{"compound": "hexagonal BiPd", "space_group": "P63/mmc, #194", "method": "WC", "density of states within about 0.2 eV of the Fermi energy [states/eV per atom]": 0.493, "average v_F [10⁵ m/s]": 8.207}
{"compound": "tetragonal Au3In3N2Bi2", "space_group": "P4mm, #99", "method": "r2SCAN", "density of states within about 0.2 eV of the Fermi energy [states/eV per atom]": 0.397}
{"compound": "monoclinic IrPtNi2Si4", "space_group": "Pm, #6", "system": "+1.2% isotropic strain within the (100) plane", "method": "RPBE", "density of states within about 0.2 eV of the Fermi energy [states/eV per atom]": 0.307}
{"compound": "NaCl-type erbium monosulfide", "method": "PBEsol", "remark": "not the ground state", "density of states within about 0.2 eV of the Fermi energy [states/eV per atom]": 7.492, "average v_F [10⁵ m/s]": 0.311, "near-E_F spin polarization [%]": -97.56, "highest spin moment of any atom [Bohr magnetons]": 2.302}
{"compound": "hexagonal CaNi5", "space_group": "P6/mmm, #191", "method": "PBEsol", "density of states within about 0.2 eV of the Fermi energy [states/eV per atom]": 1.202, "near-E_F spin polarization [%]": -43.45, "highest spin moment of any atom [Bohr magnetons]": 0.501}
{"compound": "tetragonal InAgTe2", "space_group": "P-421m, #113", "system": "+3% isotropic strain within the (100) plane", "method": "vdW-DF-cx", "remark": "doubtful", "density of states within about 0.2 eV of the Fermi energy [states/eV per atom]": 0.271}
{"compound": "orthorhombic Ag2CdTl", "space_group": "Pmm2, #25", "system": "ε_[100] = -1%, uniaxial", "method": "PBE", "density of states within about 0.2 eV of the Fermi energy [states/eV per atom]": 0.308, "stress along the uniaxial loading direction (positive for tension) [GPa]": -0.507}
{"compound": "tetragonal ZnLiAl", "space_group": "P4mm, #99", "method": "LDA", "density of states within about 0.2 eV of the Fermi energy [states/eV per atom]": 0.348, "average v_F [10⁵ m/s]": 9.163}
{"compound": "trigonal Hf3Ti3C4", "space_group": "P3m1, #156", "system": "12 GPa", "method": "WC", "density of states within about 0.2 eV of the Fermi energy [states/eV per atom]": 0.406}
{"compound": "orthorhombic NbRu", "space_group": "Cmmm, #65", "method": "PW91", "density of states within about 0.2 eV of the Fermi energy [states/eV per atom]": 1.196, "average v_F [10⁵ m/s]": 4.524}
{"compound": "Co2NiSi6", "space_group": "Immm", "system": "+0.5% uniaxial strain along [001]", "method": "PBEsol", "density of states within about 0.2 eV of the Fermi energy [states/eV per atom]": 0.234, "E_strain [meV atom⁻¹]": 0.225, "stress along the uniaxial loading direction (positive for tension) [GPa]": 1.175}
{"compound": "hexagonal TaSnTe4", "space_group": "P-6m2, #187", "system": "strained +4.5% in shear between [11-20] and [0001]", "method": "rev-vdW-DF2", "density of states within about 0.2 eV of the Fermi energy [states/eV per atom]": 0.834, "E_strain [meV atom⁻¹]": 0.280, "shear stress σ_s [GPa]": 0.071}
{"compound": "monoclinic Ti3VC2N2", "space_group": "Cm, #8", "system": "-2.4% isotropic strain within the (001) plane", "method": "PW91", "density of states within about 0.2 eV of the Fermi energy [states/eV per atom]": 0.427, "E_strain [meV atom⁻¹]": 22.17, "mean in-plane stress σ_∥ (positive = tensile) [GPa]": -15.91}
{"compound": "orthorhombic TiMoCoAl", "space_group": "Pmmm, #47", "system": "ε_biax = +3% in the (010) plane, all other strains zero", "method": "r²SCAN+rVV10", "density of states within about 0.2 eV of the Fermi energy [states/eV per atom]": 1.138, "average v_F [10⁵ m/s]": 2.931, "E_strain [meV atom⁻¹]": 30.48, "mean in-plane stress σ_∥ (positive = tensile) [GPa]": 11.23}
{"compound": "trigonal TaWS2Se2", "space_group": "P3m1, #156", "system": "2 GPa", "method": "LDA (VWN)", "density of states within about 0.2 eV of the Fermi energy [states/eV per atom]": 0.442}
{"compound": "CoNiO2", "space_group": "R-3m", "method": "PBE", "density of states within about 0.2 eV of the Fermi energy [states/eV per atom]": 0.649, "average v_F [10⁵ m/s]": 1.317, "near-E_F spin polarization [%]": -99.92, "highest spin moment of any atom [Bohr magnetons]": 2.374}